DFT results

## wurtzite Al0.75Sc0.25N with Ga on 16.7% of the cation sites, (0001) film at -3% biaxial strain, one quasi-random Al28Sc12Ga8N48 cell, single domain
DFT-r2SCAN results
remark: the same calculation in r2SCAN+rVV10 missed its lab check
piezoelectric constant d33,f of a clamped film (along its normal): 3.37 pm/V

## wurtzite GaN with Sc on 25% of the cation sites, (0001) film at -1% biaxial strain, one quasi-random Ga36Sc12N48 cell, single domain
DFT-PBEsol results
remark: the same calculation in r2SCAN+rVV10 missed its lab check
piezoelectric constant d33,f of a clamped film (along its normal): 4.29 pm/V

## polar orthorhombic (Pca21) Hf0.5Zr0.5O2 with Ga on 6.25% of the cation sites and compensating vacancies on 1.56% of the O sites, (001) film at +1% biaxial strain, one quasi-random Hf15Zr15Ga2O63 cell, single domain, axis 1 the long one and 3 along the polarization as counted from fluorite
DFT-PBEsol results
remark: not checked against measurements
piezoelectric constant d33,f of a clamped film (along its normal): -4.18 pm/V

## polar orthorhombic HfO₂ (space group 29) with cation-site Sr at 6.25% and compensating O vacancies on 3.12% of the O sublattice, (111) layer strained biaxially by +2%, random alloy modelled by a single Hf₃₀Sr₂O₆₂ SQS, no domain walls, long axis as 1 and polarization direction as 3, fluorite taken as the nonpolar reference
DFT (LDA) results
remark: not checked against measurements; the polar phase is strongly distorted
piezoelectric constant d33,f of a clamped film (along its normal): 1.75 pm/V

## wurtzite-type Al₀.₇₅Sc₀.₂₅N containing Zr at 6.25% of cation sites and charge-balancing cation vacancies at 2.08% of cation sites, (0001)-oriented film at +2% biaxial strain, single Al₃₂Sc₁₂Zr₃N₄₈ special quasirandom structure, monodomain
r²SCAN+rVV10 results
remark: this method missed its lab check; functionals disagree widely
piezoelectric constant d33,f of a clamped film (along its normal): 18.70 pm/V

## Mg and Si co-doped wurtzite AlN (16.7% and 16.7% of cation sites, respectively), (0001)-oriented film at +1% biaxial strain, single Al₃₂Mg₈Si₈N₄₈ special quasirandom structure, monodomain
DFT (LDA) results
remark: the same calculation in r2SCAN+rVV10 missed its lab check
piezoelectric constant d33,f of a clamped film (along its normal): 5.83 pm/V

## Mg and Hf co-doped wurtzite AlN (16.7% and 16.7% of cation sites, respectively), (0001)-oriented film at -3% biaxial strain, single Al₃₂Mg₈Hf₈N₄₈ special quasirandom structure, monodomain
r²SCAN+rVV10 results
remark: this method missed its lab check
piezoelectric constant d33,f of a clamped film (along its normal): 4.86 pm/V

## polar orthorhombic ZrO₂ (space group 29) with cation-site Sc at 6.25% and compensating O vacancies on 1.56% of the O sublattice, (001) layer strained biaxially by +3%, random alloy modelled by a single Zr₃₀Sc₂O₆₃ SQS, no domain walls, long axis as 1 and polarization direction as 3, fluorite taken as the nonpolar reference
DFT-PBEsol results
remark: not checked against measurements
piezoelectric constant d33,f of a clamped film (along its normal): -7.48 pm/V

## polar orthorhombic (Pca21) HfO2, (101) film at 0% biaxial strain, single domain, axis 1 the long one and 3 along the polarization as counted from fluorite
DFT-PBEsol results
remark: not checked against measurements
piezoelectric constant d33,f of a clamped film (along its normal): -3.40 pm/V

## wurtzite AlN with 33.3% La on the cation sublattice, (0001)-oriented film at -2% biaxial strain, single Al₃₂La₁₆N₄₈ special quasirandom structure, monodomain
r²SCAN+rVV10 results
remark: this method missed its lab check
piezoelectric constant d33,f of a clamped film (along its normal): 3.10 pm/V

## polar orthorhombic (Pca21) Hf0.5Zr0.5O2 with Sc on 12.5% of the cation sites and compensating vacancies on 3.12% of the O sites, (111) film at 0% biaxial strain, one quasi-random Hf14Zr14Sc4O62 cell, single domain, axis 1 the long one and 3 along the polarization as counted from fluorite
r²SCAN+rVV10 results
remark: not checked against measurements; functionals disagree widely
piezoelectric constant d33,f of a clamped film (along its normal): 1.74 pm/V

## polar orthorhombic Hf₀.₅Zr₀.₅O₂ (space group 29) with cation-site Al at 6.25% and compensating O vacancies on 1.56% of the O sublattice, (001) layer strained biaxially by 0%, random alloy modelled by a single Hf₁₅Zr₁₅Al₂O₆₃ SQS, no domain walls, long axis as 1 and polarization direction as 3, fluorite taken as the nonpolar reference
DFT-PBEsol results
remark: not checked against measurements
piezoelectric constant d33,f of a clamped film (along its normal): -4.08 pm/V

## o-HfO₂:Si (Pca2₁, 6.25% of cations) with the dopants filling successive neighbouring cation planes stacked along [010], at zero stress, Hf₃₀Si₂O₆₄ supercell without domain walls, tensor axes: 1 long axis, 3 along P (P = 0 in fluorite)
DFT-PBEsol results
remark: not checked against measurements; linear only in small strains
piezoelectric constant d33,f of a clamped film (along c): -4.78 pm/V

## polar orthorhombic (Pca21) Hf0.5Zr0.5O2 with Gd on 6.25% of the cation sites and compensating vacancies on 1.56% of the O sites, (111) film at -3% biaxial strain, one quasi-random Hf15Zr15Gd2O63 cell, single domain, axis 1 the long one and 3 along the polarization as counted from fluorite
DFT-r2SCAN results
remark: not checked against measurements
piezoelectric constant d33,f of a clamped film (along its normal): -6.45 pm/V

## polar orthorhombic (Pca21) ZrO₂ with Si on 6.25% of the cation sites, at zero stress, single quasirandom Zr₃₀Si₂O₆₄ supercell without domain walls, tensor axes: 1 long axis, 3 along P (P = 0 in fluorite)
DFT (LDA) results
remark: not checked against measurements
piezoelectric constant d33,f of a clamped film (along c): -4.39 pm/V

## wurtzite-type Al₀.₇₅Sc₀.₂₅N containing Si at 6.25% of cation sites and charge-balancing cation vacancies at 2.08% of cation sites, (0001)-oriented film at -3% biaxial strain, single Al₃₂Sc₁₂Si₃N₄₈ special quasirandom structure, monodomain
DFT-PBEsol results
remark: the same calculation in r2SCAN+rVV10 missed its lab check
piezoelectric constant d33,f of a clamped film (along its normal): 5.09 pm/V